[HSE06] Ba₂CeMg₂Bi₄ (C2/m): theoretical bandgap = 0.00 eV
[r2SCAN] KHg2RhF8 (P2/m): theoretical bandgap = 1.07 eV